Calculated properties

zircon-type yttrium orthovanadate by r²SCAN, with faces that a learned potential relaxed and DFT didn't → 5 nm particle formation energy from slabs optimized with a machine learning potential rather than DFT -3.188 eV atom⁻¹
Ti₆AuGa (space group Pm-3, cubic) by r²SCAN, with faces that a learned potential relaxed and DFT didn't → 5 nm particle formation energy from slabs optimized with a machine learning potential rather than DFT -0.078 eV atom⁻¹
Sc11Ge10 (space group I4/mmm) by r²SCAN+rVV10, with faces that a learned potential relaxed and DFT didn't → 5 nm particle formation energy from slabs optimized with a machine learning potential rather than DFT -0.708 eV atom⁻¹
ZrFe₃Ge₂ (space group Pmmn, orthorhombic) by r²SCAN, with faces that a learned potential relaxed and DFT didn't → 5 nm particle formation energy from slabs optimized with a machine learning potential rather than DFT -0.066 eV atom⁻¹
monoclinic yttrium oxide by r²SCAN, with faces that a learned potential relaxed and DFT didn't → 5 nm particle formation energy from slabs optimized with a machine learning potential rather than DFT -3.694 eV atom⁻¹
Ca₂BiO₂(AsO₄) (space group Cmc2₁, orthorhombic) by r²SCAN, with faces that a learned potential relaxed and DFT didn't → 5 nm particle formation energy from slabs optimized with a machine learning potential rather than DFT -2.203 eV atom⁻¹
LaTiSb3 (space group Pbcm), face: (1 0 0) by r²SCAN+rVV10, with faces that a learned potential relaxed and DFT didn't → 5 nm particle formation energy from slabs optimized with a machine learning potential rather than DFT -0.665 eV atom⁻¹
KCr3S5 (space group C2/m) by r²SCAN+rVV10, with faces that a learned potential relaxed and DFT didn't → 5 nm particle formation energy from slabs optimized with a machine learning potential rather than DFT -1.075 eV atom⁻¹
As2Te3O11 (space group P-1) by r²SCAN+rVV10, with faces that a learned potential relaxed and DFT didn't → 5 nm particle formation energy from slabs optimized with a machine learning potential rather than DFT -1.150 eV atom⁻¹
Ba3SO6 (space group Fm-3m), face: (1 1 0) by r²SCAN, with faces that a learned potential relaxed and DFT didn't → 5 nm particle formation energy from slabs optimized with a machine learning potential rather than DFT -2.222 eV atom⁻¹
Ca₂Ge₃O₈ (space group C2/m, monoclinic) by r²SCAN, with faces that a learned potential relaxed and DFT didn't → 5 nm particle formation energy from slabs optimized with a machine learning potential rather than DFT -2.264 eV atom⁻¹
Ti₃Ta₃N (space group Fd-3m, cubic) by r²SCAN, with faces that a learned potential relaxed and DFT didn't → 5 nm particle formation energy from slabs optimized with a machine learning potential rather than DFT -0.071 eV atom⁻¹